Simulation summary

With ωB97M-V/SMD//B3LYP-D4, we obtain for HF$_{2}$⁻-mediated Si–O bond scission in the SiO$_{2}$ model cluster Si(OH)F$_{2}$-OSiH$_{3}$ in water (plus 3 explicit H2O, etchant conc. 1 M, proceeding associatively) (remark: this method missed its lab check) an electronic energy ΔE of the third reaction intermediate (adduct) measured from the separated reactants of -83.8 kJ mol⁻¹, an electronic energy ΔE of transition state 4 (Si–O bond rupture) referenced to the free reactants of -72.0 kJ mol⁻¹ and a ΔE$_{elec}$ of the product complex vs. separated reactants of -88.8 kJ mol⁻¹.
Calculations on the splitting of SiF$_{3}$-OSi(OH)$_{3}$ (model cluster for SiO$_{2}$) at its Si–O bond by the OH⁻ anion together with the N(CH$_{3}$)$_{4}$⁺ cation in aqueous medium (explicit solvation by 3 extra waters, 1 molar etchant in preassociated form, associative channel) with ωB97M-V/SMD//B3LYP-D4 (remark: this method missed its lab check) yield an electronic energy ΔE of the third reaction intermediate (adduct) measured from the separated reactants of -134.2 kJ mol⁻¹ and a ΔE$_{elec}$ of the product complex vs. separated reactants of -171.8 kJ mol⁻¹.
Calculations on the aqueous cleavage of the Si-N bond of Si(NH2)3-NHSiH3 (a cluster model of silicon nitride) by H2SO4 (3 further explicit waters, etchant at 1 mol/L, its parts already together, associative path) with ωB97M-V/SMD//B3LYP-D4 (remark: this method missed its lab check) yield an electronic energy ΔE of the third reaction intermediate (adduct) measured from the separated reactants of -192.4 kJ mol⁻¹, an electronic energy of the fourth transition state relative to the separated reactants (Si-O forms) of -160.5 kJ/mol, a ΔE(INT4, adduct) vs. separated reactants of -219.9 kJ mol⁻¹, an electronic energy of the fifth transition state relative to the separated reactants (H transfer) of -166.4 kJ/mol, an electronic energy of the fifth intermediate (adduct) relative to the separated reactants of -168.5 kJ mol⁻¹ and an electronic energy of the sixth transition state relative to the separated reactants (H transfer) of -160.4 kJ/mol.
Calculations on the aqueous cleavage of the Si-O bond of SiF3-OSi(OH)2F (a cluster model of SiO2) by H3PO4 (3 further explicit waters, etchant at 1 mol/L, associative path) with ωB97M-V/SMD//B3LYP-D4 (remark: this method missed its lab check) yield an electronic energy ΔE of the third reaction intermediate (adduct) measured from the separated reactants of -54.7 kJ mol⁻¹, an electronic energy of the fourth transition state relative to the separated reactants (Si-O breaks and H transfer) of -36.1 kJ/mol and a ΔE$_{elec}$ of the product complex vs. separated reactants of -53.4 kJ mol⁻¹.
With ωB97M-V/SMD//B3LYP-D4, we obtain for Si–O bond scission in aqueous Si(OSiH$_{3}$)F$_{2}$-OSiH$_{3}$, a molecular model of SiO$_{2}$, by H2O with the aid of H$_{3}$PO$_{4}$ (plus 3 explicit H2O, etchant conc. 1 M, proceeding associatively) (remark: this method missed its lab check) an electronic energy ΔE of the third reaction intermediate (adduct) measured from the separated reactants of -12.5 kJ mol⁻¹, an electronic energy ΔE of transition state 4 (Si–O bond rupture) referenced to the free reactants of -18.3 kJ mol⁻¹ and a ΔE$_{elec}$ of the product complex vs. separated reactants of -32.9 kJ mol⁻¹.
Calculations on Ge–N bond scission in Ge(OH)$_{3}$-NH$_{2}$ (oxidized Ge nitride surface cluster) by aqueous H$_{2}$O$_{2}$ with retention of the O–O bond (plus 3 explicit H2O, etchant conc. 1 M, proceeding associatively) with ωB97M-V/SMD//B3LYP-D4 (remark: this method missed its lab check) yield an electronic energy ΔE of the third reaction intermediate (adduct) measured from the separated reactants of -63.1 kJ mol⁻¹, an electronic energy ΔE of transition state 4 (Ge–O bond rupture) referenced to the free reactants of -51.1 kJ mol⁻¹, a ΔE(INT4, adduct) vs. separated reactants of -85.9 kJ mol⁻¹, an E$_{el}$(TS5, Ge–N cleavage) − E$_{el}$(separated reactants) of -38.9 kJ mol⁻¹ and a ΔE$_{elec}$ of the product complex vs. separated reactants of -77.3 kJ mol⁻¹.
With ωB97M-V/SMD//B3LYP-D4, we obtain for the aqueous cleavage of the Sn-O bond of Sn(OH)3-OSn(OH)3 (a cluster model of SnO2) by oxalic acid (3 additional explicit H₂O, etchant at 1 mol L⁻¹, path starting with binding of the new group at the metal center) (remark: this method missed its lab check; includes the metal's uptake of water; the metal may hold too few waters; forms with a further bridge, which can be much lower, were left out) an electronic energy of the third intermediate relative to the separated reactants (with the bond whole and a new group other than water on the metal) of -239.5 kJ/mol and a ΔE$_{elec}$ of the product complex vs. separated reactants of -192.6 kJ mol⁻¹.
With ωB97M-V/SMD//B3LYP-D4, we obtain for Si–N bond scission in aqueous Si(CH$_{3}$)(NH$_{2}$)$_{2}$-NHSiH$_{3}$, a molecular model of SiCN, by H2O with the aid of H$_{3}$PO$_{4}$ (plus 3 explicit H2O, etchant conc. 1 M, proceeding associatively) (remark: this method missed its lab check) an electronic energy ΔE of the third reaction intermediate (adduct) measured from the separated reactants of -109.8 kJ mol⁻¹, an electronic energy ΔE of transition state 4 (Si–N bond rupture) referenced to the free reactants of -85.3 kJ mol⁻¹ and a ΔE$_{elec}$ of the product complex vs. separated reactants of -158.8 kJ mol⁻¹.
Calculations on the Si-N bond-breaking reaction in wet etching of silicon nitride by aqueous F⁻ (cluster model Si(OH)$_{2}$F-NHSiH$_{3}$) (plus 3 explicit H2O, etchant conc. 1 M, proceeding associatively) with ωB97M-V/SMD//B3LYP-D4 (remark: this method missed its lab check) yield an electronic energy ΔE of the third reaction intermediate (adduct) measured from the separated reactants of -42.3 kJ mol⁻¹, an electronic energy ΔE of transition state 4 (Si–N bond rupture) referenced to the free reactants of -39.7 kJ mol⁻¹ and a ΔE$_{elec}$ of the product complex vs. separated reactants of -99.4 kJ mol⁻¹.
Calculations on the Si–O bond-breaking reaction of Si(OH)$_{3}$-OGa(OH)$_{2}$(H$_{2}$O) (a molecular model of gallium silicate) with HF and H$_{3}$O⁺ acting together in water (explicit solvation by 3 extra waters, 1 molar etchant in preassociated form, associative channel) with ωB97M-V/SMD//B3LYP-D4 (remark: this method missed its lab check; includes the metal's uptake of water; the metal may hold too few waters; forms with a further bridge, which can be much lower, were left out) yield an electronic energy ΔE of the third reaction intermediate (adduct) measured from the separated reactants of -76.4 kJ mol⁻¹, an electronic energy of the fourth saddle point (hydrogen transfer) measured from the separated-reactant limit of -74.3 kJ mol⁻¹, a ΔE(INT4, adduct) vs. separated reactants of -102.6 kJ mol⁻¹, an E$_{el}$(TS5, Si–O cleavage) − E$_{el}$(separated reactants) of -82.1 kJ mol⁻¹ and a ΔE$_{elec}$ of the product complex vs. separated reactants of -115.9 kJ mol⁻¹.
Calculations on the aqueous cleavage of the Si-O bond of Si(OSiH3)(OH)2-OSiH3 (a cluster model of SiO2) by water (helped by NH4⁺) (plus 3 explicit H2O, etchant conc. 1 M, proceeding associatively) with ωB97M-V/SMD//B3LYP-D4 (remark: this method missed its lab check) yield an electronic energy ΔE of the third reaction intermediate (adduct) measured from the separated reactants of -1.1 kJ mol⁻¹, an electronic energy ΔE of transition state 4 (Si–O bond rupture) referenced to the free reactants of 0.0 kJ mol⁻¹ and a ΔE$_{elec}$ of the product complex vs. separated reactants of -35.2 kJ mol⁻¹.
Calculations on the aqueous scission of the silicon–oxygen bond in Si(OSiH$_{3}$)$_{2}$(OH)-OH (a molecular model for SiO$_{2}$) by HF in the presence of H$_{3}$O⁺ (explicit solvation by 3 extra waters, 1 molar etchant in preassociated form, associative channel) with ωB97M-V/SMD//B3LYP-D4 (remark: this method missed its lab check) yield an electronic energy ΔE of the third reaction intermediate (adduct) measured from the separated reactants of -30.5 kJ mol⁻¹, an electronic energy of the fourth saddle point (hydrogen transfer) measured from the separated-reactant limit of -28.3 kJ mol⁻¹, a ΔE(INT4, adduct) vs. separated reactants of -61.0 kJ mol⁻¹, an E$_{el}$(TS5, Si–O cleavage) − E$_{el}$(separated reactants) of -48.4 kJ mol⁻¹ and a ΔE$_{elec}$ of the product complex vs. separated reactants of -69.3 kJ mol⁻¹.
With ωB97M-V/SMD//B3LYP-D4, we obtain for the aqueous cleavage of the Si-N bond of Si(SiH3)(NH2)2-NHSiH3 (a cluster model of silicon-rich nitride) by water (helped by H3PO4) (plus 3 explicit H2O, etchant conc. 1 M, proceeding associatively) (remark: this method missed its lab check) an electronic energy ΔE of the third reaction intermediate (adduct) measured from the separated reactants of -108.1 kJ mol⁻¹, an electronic energy of the fourth saddle point (hydrogen transfer) measured from the separated-reactant limit of -100.2 kJ mol⁻¹, a ΔE(INT4, adduct) vs. separated reactants of -120.9 kJ mol⁻¹, an E$_{el}$(TS5, Si–N cleavage) − E$_{el}$(separated reactants) of -91.3 kJ mol⁻¹ and a ΔE$_{elec}$ of the product complex vs. separated reactants of -159.3 kJ mol⁻¹.
With ωB97M-V/SMD//B3LYP-D4, we obtain for water attack facilitated by NH$_{3}$(aq) on the SiN_x model cluster Si(NH$_{2}$)$_{2}$F-NHSiH$_{3}$ with rupture of the Si–N bond (plus 3 explicit H2O, etchant conc. 1 M, proceeding associatively) (remark: this method missed its lab check) an electronic energy ΔE of the third reaction intermediate (adduct) measured from the separated reactants of -72.7 kJ mol⁻¹, an electronic energy of the fourth saddle point (hydrogen transfer) measured from the separated-reactant limit of -28.0 kJ mol⁻¹, a ΔE(INT4, adduct) vs. separated reactants of -56.5 kJ mol⁻¹, an E$_{el}$(TS5, Si–N cleavage) − E$_{el}$(separated reactants) of -45.1 kJ mol⁻¹ and a ΔE$_{elec}$ of the product complex vs. separated reactants of -115.2 kJ mol⁻¹.
With ωB97M-V/SMD//B3LYP-D4, we obtain for hydrolysis of the Si–N bond in the silicon nitride cluster model Si(NH$_{2}$)F$_{2}$-N(SiH$_{3}$)$_{2}$ by water in aqueous solution (in neat water with 3 additional explicit waters, associative route) (remark: this method missed its lab check) an electronic energy ΔE of the third reaction intermediate (adduct) measured from the separated reactants of -80.0 kJ mol⁻¹, an electronic energy of the fourth transition state relative to the separated reactants (3 H transfers) of -32.4 kJ/mol, a ΔE(INT4, adduct) vs. separated reactants of -96.0 kJ mol⁻¹, an E$_{el}$(TS5, Si–N cleavage) − E$_{el}$(separated reactants) of -84.9 kJ mol⁻¹ and a ΔE$_{elec}$ of the product complex vs. separated reactants of -118.4 kJ mol⁻¹.
Calculations on the aqueous cleavage of the Si-N bond of Si(NH2)2F-NHSiH3 (a cluster model of silicon nitride) by water (helped by NH4⁺) (3 further explicit waters, etchant at 1 mol/L, associative path) with ωB97M-V/SMD//B3LYP-D4 (remark: this method missed its lab check) yield an electronic energy ΔE of the third reaction intermediate (adduct) measured from the separated reactants of -104.3 kJ mol⁻¹, an electronic energy of the fourth saddle point (hydrogen transfer) measured from the separated-reactant limit of -72.4 kJ mol⁻¹, a ΔE(INT4, adduct) vs. separated reactants of -99.3 kJ mol⁻¹, an electronic energy of the fifth transition state relative to the separated reactants (Si-O forms and H transfer) of -75.2 kJ/mol, an electronic energy of the fifth intermediate (adduct) relative to the separated reactants of -124.6 kJ mol⁻¹ and an electronic energy of the sixth transition state relative to the separated reactants (2 H transfers) of -89.5 kJ/mol.
With ωB97M-V/SMD//B3LYP-D4, we obtain for the aqueous SiF$_{3}$-OSi(OH)F$_{2}$ + HF reaction (Si–O cleavage, SiO$_{2}$ cluster model) (plus 3 explicit H2O, etchant conc. 1 M, proceeding associatively) (remark: this method missed its lab check) an electronic energy ΔE of the third reaction intermediate (adduct) measured from the separated reactants of -77.4 kJ mol⁻¹, an electronic energy of the fourth transition state relative to the separated reactants (Si-O breaks and H transfer) of -55.4 kJ/mol and a ΔE$_{elec}$ of the product complex vs. separated reactants of -64.5 kJ mol⁻¹.
Calculations on the aqueous cleavage of the Si-Ge bond of Si(OSiH3)3-GeH3 (a cluster model of SiGe under its native oxide) by F⁻ (plus 3 explicit H2O, etchant conc. 1 M, proceeding associatively) with ωB97M-V/SMD//B3LYP-D4 (remark: this method missed its lab check) yield an electronic energy of the third intermediate relative to the separated reactants (with the bond broken and a new group on the center) of -49.1 kJ/mol, an electronic energy of the fourth saddle point (hydrogen transfer) measured from the separated-reactant limit of -33.8 kJ mol⁻¹ and a ΔE$_{elec}$ of the product complex vs. separated reactants of -151.3 kJ mol⁻¹.
Calculations on the H$_{3}$PO$_{4}$-assisted hydrolysis of the Si–N bond of Si(NH$_{2}$)$_{2}$-NH in the Si(NH$_{2}$)$_{2}$NH(SiH$_{2}$NH)$_{2}$ ring (a silicon nitride cluster model) in aqueous solution (plus 3 explicit H2O, etchant conc. 1 M, proceeding associatively) with ωB97M-V/SMD//B3LYP-D4 (remark: this method missed its lab check) yield an electronic energy ΔE of the third reaction intermediate (adduct) measured from the separated reactants of -115.3 kJ mol⁻¹, an electronic energy of the fourth saddle point (hydrogen transfer) measured from the separated-reactant limit of -91.4 kJ mol⁻¹, a ΔE(INT4, adduct) vs. separated reactants of -114.9 kJ mol⁻¹, an E$_{el}$(TS5, Si–N cleavage) − E$_{el}$(separated reactants) of -98.2 kJ mol⁻¹ and a ΔE$_{elec}$ of the product complex vs. separated reactants of -177.7 kJ mol⁻¹.
Calculations on the aqueous cleavage of the B-N bond of B(NH2)(OH)-NHB(NH2)2 (a cluster model of boron nitride) by HF2⁻ (plus 3 explicit H2O, etchant conc. 1 M, proceeding associatively) with ωB97M-V/SMD//B3LYP-D4 (remark: this method missed its lab check) yield an electronic energy ΔE of the third reaction intermediate (adduct) measured from the separated reactants of -55.4 kJ mol⁻¹, an electronic energy ΔE of transition state 4 (B–N bond rupture) referenced to the free reactants of -28.1 kJ mol⁻¹ and a ΔE$_{elec}$ of the product complex vs. separated reactants of -113.4 kJ mol⁻¹.
Calculations on the aqueous cleavage of the Si-N bond of Si(NH2)3-N(CH3)SiH3 (a cluster model of SiCN) by acid hydrolysis with H3O⁺ (3 further explicit waters, etchant at 1 mol/L, associative path) with ωB97M-V/SMD//B3LYP-D4 (remark: this method missed its lab check) yield an electronic energy ΔE of the third reaction intermediate (adduct) measured from the separated reactants of -165.2 kJ mol⁻¹, an electronic energy of the fourth transition state relative to the separated reactants (Si-O forms and 2 H transfers) of -95.5 kJ/mol, a ΔE(INT4, adduct) vs. separated reactants of -186.2 kJ mol⁻¹, an electronic energy of the fifth transition state relative to the separated reactants (H transfer) of -152.5 kJ/mol, an electronic energy of the fifth intermediate (adduct) relative to the separated reactants of -158.2 kJ mol⁻¹ and an electronic energy of the sixth transition state relative to the separated reactants (H transfer) of -149.3 kJ/mol.
Calculations on the aqueous cleavage of the Si-N bond of Si(NH2)3-NH2 (a cluster model of silicon nitride) by water (helped by H2SO4) (3 further explicit waters, etchant at 1 mol/L, its parts already together, associative path) with ωB97M-V/SMD//B3LYP-D4 (remark: this method missed its lab check) yield an electronic energy ΔE of the third reaction intermediate (adduct) measured from the separated reactants of -207.6 kJ mol⁻¹, an electronic energy ΔE of transition state 4 (Si–N bond rupture) referenced to the free reactants of -141.2 kJ mol⁻¹ and a ΔE$_{elec}$ of the product complex vs. separated reactants of -266.2 kJ mol⁻¹.
With ωB97M-V/SMD//B3LYP-D4, we obtain for the aqueous reaction Si(NH$_{2}$)$_{2}$(OH)-NHSiH$_{3}$ + H$_{2}$F$_{3}$⁻ (Si–N scission, SiN_x cluster model) (plus 3 explicit H2O, etchant conc. 1 M, proceeding associatively) (remark: this method missed its lab check) an electronic energy ΔE of the third reaction intermediate (adduct) measured from the separated reactants of -178.0 kJ mol⁻¹, an electronic energy of the fourth saddle point (hydrogen transfer) measured from the separated-reactant limit of -130.4 kJ mol⁻¹, a ΔE(INT4, adduct) vs. separated reactants of -139.9 kJ mol⁻¹, an electronic energy of the fifth transition state relative to the separated reactants (H transfer) of -124.1 kJ/mol, an electronic energy of the fifth intermediate (adduct) relative to the separated reactants of -145.5 kJ mol⁻¹ and an electronic energy of the sixth transition state relative to the separated reactants (Si-N breaks) of -129.8 kJ/mol.